Simulation summary

compound; symmetry; theory; remark; conduction-band effective mass [m_e]
tetragonal Mg1 N1 S1 Y1; P4/mmm; LAK; -; 0.36
AlNO4; P21; PBEsol+D3(BJ); -; 0.56
monoclinic As1 I2 Mg4 P1; P2/m; HSE06 hybrid DFT; doubtful; 0.26
tetragonal Na2 O4 Rb1 Sb1; I4̄2m; r2SCAN meta-GGA; -; 0.46
monoclinic K3 La3 S3 Se1 Te2; Cm; r2SCAN meta-GGA; doubtful; 0.69
tetragonal Br4 Cs4 Fr1 H1; I4/m; r2SCAN meta-GGA; -; 0.62
orthorhombic ordered NaLi₂P₀.₅Sb₀.₅; Pmm2; optPBE-vdW; -; 0.33
monoclinic Al1 Ga1 In4 N6; Pm; r2SCAN meta-GGA; -; 0.08
monoclinic ordered K₀.₅Rb₀.₅BiS₂; C2; TASK; -; 0.59
orthorhombic Mg1 Sb2; Pna2₁; DFT (PBEsol); -; 0.46
monoclinic Br1 Cl1 I1 Li3; Cc; PBEsol+D3; -; 0.39
monoclinic Mg2 N3 Ta1; C2/m; TASK; -; 0.43
rhombohedral ordered In₀.₄Al₀.₆P₀.₈Sb₀.₂; R3m; r2SCAN meta-GGA; doubtful; 0.36
orthorhombic Cd1 Mg2 S2 Se1; Imm2; PBEsol+U; -; 0.20
tetragonal B4 In1 P4 Sb1; I4̄; r2SCAN meta-GGA; -; 0.35
orthorhombic K1 Na2 P1; Pmmn; DFT (PBEsol); doubtful: the gap is so narrow that the bands may be inverted; 0.09